Task: estimate the r2SCAN-L result for Pd$_{2}$Te$_{3}$ [R$\bar{3}$m, #166] (remark: doubtful).
Answer: density of states within about 0.2 eV of the Fermi level 0.403 states/eV per atom

Q: What does r²SCAN give for Fe$_{3}$Co$_{3}$Pd$_{4}$ [P3m1, #156]?
A: The density of states within about 0.2 eV of the Fermi level is 0.826 states/eV per atom, the spin polarisation near the Fermi level is -59.44 % and the largest spin moment on one atom is 3.131 μB.